- monoclinic RbK2GaI4 (space group P2/m, No. 10): r²SCAN+rVV10 m_e* along b 0.33 m_0, electron effective mass m* along a direction tilted 9° from the reciprocal axis a* 0.88 m_0, electron effective mass m_e* at 9° from c 1.9 m_0
- monoclinic RbAgBaBr4 (space group P2_1/m, No. 11): r²SCAN+rVV10 electron effective mass m_e* at 4° from c 0.37 m_0, m_e* along b 0.39 m_0, electron effective mass m* along a direction tilted 4° from the reciprocal axis a* 0.46 m_0
- hexagonal WO3 (space group P6/mmm): r²SCAN electron effective mass in the ab plane 0.55 m_0, c-axis electron effective mass 0.19 m_0; vs experiment: WO3 (P21/c): electron mass 0.9 m_e (298 K, approximate value)
- SnP7 (space group P21/c): r²SCAN electron effective mass at 8° from the a axis 0.56 m_0, m_e* along b 0.66 m_0, conduction-band effective mass at 8° from the normal to the (001) plane 1.4 m_0
- Cs4ZnP2 (space group R-3m): r²SCAN+rVV10 electron effective mass in the ab plane 0.36 m_0, c-axis electron effective mass 0.30 m_0
- Na2B2Se7 (space group C2/c): r²SCAN electron effective mass m* along a direction tilted 13° from the reciprocal axis a* 0.27 m_0, electron effective mass m_e* at 13° from c 1.1 m_0, m_e* along b 4.7 m_0
- Rb3Ho3HfS8 (space group R-3m): r²SCAN+rVV10 electron effective mass in the ab plane 0.51 m_0, c-axis electron effective mass 1.2 m_0
- RbUCl4 (space group C2/c): r²SCAN+U c-axis electron effective mass 0.12 m_0